DFT results

compound, symmetry, theory, calculated E_g (direct) [eV]
Li4ZnN2, R-3m, HSE06, 3.12